Formula; Space group; Functional; Volume-normalized absorption cross section of a small nanosphere in water (400–700 nm) [μm²/μm³]; Volume-normalized absorption cross section of a small nanosphere in water (700–1350 nm) [μm²/μm³]
MgAl2; P63/mmc; r2SCAN; 5.0; 1.3
Zr7Pt3; P63mc; r2SCAN; 17; 4.4
Mn2CoPtN; P4/mmm; r2SCAN; 13; 4.2
VCuZn2; P4/mmm; r2SCAN; 12; 5.6
BaPd5Ag7; Imm2; r2SCAN; 24; 6.1
ZrCu6Zn6; Immm; r2SCAN; 21; 3.0
Mg2NbIn4; I4/mmm; r2SCAN; 10; 7.7
La2NiCu3Ge4; P-4m2; r2SCAN; 18; 7.1